Computed values

Experiment gives ZnFe2O4 (Fd-3m) an ordered moment of 4 μB (spinel, for Fe, extrapolated to 0 K). According to HSEsol, spinel zinc ferrite (Fd-3m, no. 227) has a local spin moment on Fe of 4.03 μB and a local spin moment on O of 0.29 μB.